When Ta4OsRu3 in #5 is calculated with r2SCAN, the density is 15.80 g/cm³, the mean distance to the nearest neighbour is 2.689 Å, the lattice constant a is 5.409 Å, the lattice constant b is 9.244 Å, the lattice constant c is 5.412 Å and the β of the conventional cell is 109.0 °.

When Nb2V2N5 in #8 is calculated with r2SCAN, the density is 6.402 g/cm³, the mean distance to the nearest neighbour is 2.012 Å, the lattice constant a is 9.413 Å, the lattice constant b is 4.149 Å, the lattice constant c is 6.666 Å and the β of the conventional cell is 134.5 °.

When Pt2Ni2CuRu3 in #107 is calculated with PBEsol, the density is 14.11 g/cm³, the mean distance to the nearest neighbour is 2.565 Å, the lattice constant a is 3.764 Å, the lattice constant c is 14.53 Å, the mean distance from Cu to its 12 nearest neighbours is 2.595 Å and the mean distance from Ru to its 12 nearest neighbours is 2.635 Å.

When ordered Mg0.25Cd0.25Hg0.5Te0.375Se0.625 in #107 is calculated with r2SCAN, the density is 7.718 g/cm³, the mean distance to the nearest neighbour is 2.849 Å, the lattice constant a is 5.798 Å, the lattice constant c is 23.72 Å, the mean distance from Te to its 6 nearest neighbours is 2.932 Å and the mean distance from Se to its 6 nearest neighbours is 2.918 Å.

When Fe13In3 in Amm2 is calculated with r2SCAN, the density is 8.240 g/cm³, the mean distance to the nearest neighbour is 2.480 Å, the lattice constant a is 8.439 Å, the lattice constant b is 5.862 Å, the lattice constant c is 8.722 Å and the mean distance from In to its 14 nearest neighbours is 2.809 Å.

When TiTaNbMo6 in #149 is calculated with r2SCAN, the density is 10.24 g/cm³, the mean distance to the nearest neighbour is 2.724 Å, the lattice constant a is 7.738 Å, the lattice constant c is 2.806 Å, the mean distance from Ta to its 8 nearest neighbours is 2.772 Å and the mean distance from Nb to its 8 nearest neighbours is 2.772 Å.

When Sr2NiRu3Ge4 in #21 is calculated with r2SCAN, the density is 7.270 g/cm³, the mean distance to the nearest neighbour is 2.596 Å, the lattice constant a is 5.952 Å, the lattice constant b is 10.67 Å, the lattice constant c is 5.951 Å and the mean distance from Ru to its 4 nearest neighbours is 2.419 Å.

We ran r2SCAN on MnCrCo2Ge2 in #12 and found that its density is 8.090 g/cm³, its mean distance to the nearest neighbour is 2.451 Å, its mean distance from Mn to its 14 nearest neighbours is 2.690 Å and its mean distance from Cr to its 14 nearest neighbours is 2.691 Å.

We ran r2SCAN on Hf4Zr4Mo3WIr4 in P-43m and found that its density is 13.61 g/cm³, its mean distance to the nearest neighbour is 2.840 Å, its lattice constant a is 6.566 Å, its mean distance from Mo to its 8 nearest neighbours is 2.842 Å and its mean distance from W to its 8 nearest neighbours is 2.848 Å.

When Al6PAs5 in #146 is calculated with HSE06, the density is 3.500 g/cm³, the mean distance to the nearest neighbour is 2.422 Å, the lattice constant a is 6.893 Å, the lattice constant c is 19.63 Å and the mean distance from Al to its 4 nearest neighbours is 2.443 Å.

We ran r2SCAN on ordered Nb3In0.5Ga0.5 in #200 and found that its density is 8.599 g/cm³, its mean distance to the nearest neighbour is 2.631 Å, its lattice constant a is 5.233 Å, its mean distance from In to its 12 nearest neighbours is 2.944 Å and its mean distance from Ga to its 12 nearest neighbours is 2.907 Å.

When Ta2Ni3PdAu2 in #21 is calculated with r2SCAN, the density is 15.06 g/cm³, the mean distance to the nearest neighbour is 2.688 Å, the lattice constant a is 5.535 Å, the lattice constant b is 7.443 Å, the lattice constant c is 5.559 Å and the mean distance from Pd to its 12 nearest neighbours is 2.739 Å.

We ran HSE06+D3 on HfZr5S2Se10 in #1 and found that its density is 5.388 g/cm³, its mean distance to the nearest neighbour is 2.616 Å, its lattice constant a is 6.491 Å, its lattice constant b is 9.034 Å, its lattice constant c is 9.039 Å and its mean distance from Zr to its 6 nearest neighbours is 2.661 Å.

When RuNi3Pt2 in #38 is calculated with r2SCAN, the density is 14.23 g/cm³, the mean distance to the nearest neighbour is 2.556 Å, the lattice constant a is 4.332 Å, the lattice constant b is 2.662 Å, the lattice constant c is 13.50 Å and the mean distance from Ni to its 12 nearest neighbours is 2.630 Å.

We ran PBEsol on Y2HoCs3Se6 in #12 and found that its density is 5.387 g/cm³, its mean distance to the nearest neighbour is 3.030 Å, its lattice constant a is 7.254 Å, its lattice constant b is 12.56 Å, its lattice constant c is 8.568 Å and its β of the conventional cell is 106.4 °.

We ran PBEsol on Pu2ZnGa3 in #166 and found that its density is 11.60 g/cm³, its mean distance to the nearest neighbour is 2.740 Å, its lattice constant a is 5.466 Å, its lattice constant c is 12.67 Å, its mean distance from Zn to its 6 nearest neighbours is 2.635 Å and its mean distance from Ga to its 6 nearest neighbours is 2.700 Å.

When ordered Ni3Si3.5Ge0.5 in #6 is calculated with r2SCAN, the density is 5.686 g/cm³, the mean distance to the nearest neighbour is 2.312 Å, the lattice constant a is 6.268 Å, the lattice constant b is 3.640 Å, the lattice constant c is 8.228 Å and the β of the conventional cell is 104.8 °.

We ran r2SCAN on ordered FeCo2In0.25Ga0.75 in #221 and found that its density is 8.944 g/cm³, its mean distance to the nearest neighbour is 2.454 Å, its lattice constant a is 5.740 Å, its mean distance from Ga to its 8 nearest neighbours is 2.465 Å and its mean distance from In to its 8 nearest neighbours is 2.550 Å.

We ran r2SCAN on HfS2 in #227 and found that its density is 5.850 g/cm³, its mean distance to the nearest neighbour is 2.543 Å, its lattice constant a is 10.33 Å and its mean distance from Hf to its 6 nearest neighbours is 2.543 Å. Measurements on HfS2 (hexagonal, P-3m1) find a density of 6.03 g/cm³ (theoretical density).

We ran r2SCAN on Nb4CoRh3 in #42 and found that its density is 10.01 g/cm³, its mean distance to the nearest neighbour is 2.701 Å, its lattice constant a is 5.582 Å, its lattice constant b is 9.069 Å, its lattice constant c is 9.693 Å and its mean distance from Rh to its 12 nearest neighbours is 2.789 Å.

We ran r2SCAN on LaY2Ag6Al6 in Fmmm and found that its density is 6.083 g/cm³, its mean distance to the nearest neighbour is 2.725 Å, its lattice constant a is 6.014 Å, its lattice constant b is 11.37 Å, its lattice constant c is 17.97 Å and its mean distance from Y to its 16 nearest neighbours is 3.409 Å.

When HfTa3Sb4 in #146 is calculated with r2SCAN, the density is 12.33 g/cm³, the mean distance to the nearest neighbour is 2.802 Å, the lattice constant a is 7.701 Å, the lattice constant c is 9.507 Å, the mean distance from Hf to its 13 nearest neighbours is 3.126 Å and the mean distance from Ta to its 13 nearest neighbours is 3.123 Å.

We ran r2SCAN on Mg3Zn2Cd4Se9 in Cm and found that its density is 4.748 g/cm³, its mean distance to the nearest neighbour is 2.531 Å, its lattice constant a is 7.315 Å, its lattice constant b is 12.66 Å, its lattice constant c is 10.30 Å and its β of the conventional cell is 90.17 °.

When Pt2Pd8MgInGe2 in #139 is calculated with r2SCAN, the density is 11.31 g/cm³, the mean distance to the nearest neighbour is 2.588 Å, the lattice constant a is 5.657 Å, the lattice constant c is 14.00 Å, the mean distance from In to its 12 nearest neighbours is 2.838 Å and the mean distance from Mg to its 12 nearest neighbours is 2.832 Å.